Computed values

baddeleyite (zirconium oxide), Tc_{Zr}, charge -1, spin 1, about C1 symmetry, nucleus: Zr with 7 O at 2.06 to 2.28 Å, 3.34 Å from the atom with the most spin
functional: r²SCAN on HSE06 geometries
remark: hardly checked against measurements for such a metal; the isotropic part lacks core polarization; in a test radical the isotropic part was over 25% off the all-electron value
Zr-91 spin-dipolar hyperfine constant A_dip (A∥ = A_iso + 2A_dip): -0.48 MHz